Within DFT (r2SCAN), triclinic Ti8GeSi7 (P-1, #2) is found to have an average volume per atom of 14.9 Å³/atom.
Within r2SCAN+rVV10, orthorhombic Cu2GeTe3 (Imm2, #44) is found to have an average volume per atom of 26.4 Å³/atom.